Q: What does r²SCAN give for SrHBr (P4/nmm, tetragonal)?
A: The h⁺ polaron eff. mass is 2.2 m₀.

Q: What does r²SCAN with HSE06 band edges give for the F_O defect in Mg2(SeO3)F2 (Pnma, orthorhombic) (site 4c at 0.16 0.25 0.1, in the growth that favours it most)?
A: The defect formation energy E^f for a mid-gap Fermi level is 1.22 eV.

Q: What does r²SCAN give for Sc3FeAl3Sn2 (P-62m, hexagonal) (remark: The state that began with all its spins parallel has lost its moments, and lies 46 meV per spin above this order in r2SCAN, which is far less than parallel spins do in the model. So its spins don't follow the model, and none of these values can be relied on)?
A: The mean spins by Hirshfeld partitioning (Fe) is 1.46 μB.

Q: What does r²SCAN give for Ta2FeCoRh2Zn2 (P-4m2, tetragonal)?
A: The Ranganathan–Ostoja-Starzewski anisotropy index is 3.5.

Q: What does r²SCAN + spin-orbit coupling give for Na2MnS3 (C2/m, monoclinic)?
A: The magnetocrystalline anisotropy coefficient is 0.015 MJ/m³.

Q: What does r²SCAN+rVV10 give for Ba2YGaTe5 (Cmc21)?
A: The u_rms(Ba) along a at 298 K is 0.100 angstrom, the rms displacement u_rms of Ba along [010] at T = 298 K is 0.134 angstrom, the rms displacement of Ba along c at 298 K is 0.124 angstrom, the u_rms(Y) along a at 298 K is 0.098 angstrom, the rms displacement u_rms of Y along [010] at T = 298 K is 0.119 angstrom and the rms displacement of Y along c at 298 K is 0.111 angstrom.

Q: What does r²SCAN with HSE06 band edges give for the In_i defect in In3GaP4 (P-43m, cubic) (in the growth that favours it most)?
A: The defect formation energy E^f for a mid-gap Fermi level is 2.49 eV.

Task: estimate the r²SCAN + spin-orbit coupling result for Sr2FeOsO6 (Fm-3m, cubic).
Answer: mL(Os) with spins along the c direction -0.099 μB, mL(O) with spins along the c direction -0.011 μB, Fe orbital magnetic moment (spin quantization axis along a) 0.028 μB, Os orbital magnetic moment (spin quantization axis along a) -0.081 μB and O orbital magnetic moment (spin quantization axis along a) 0.017 μB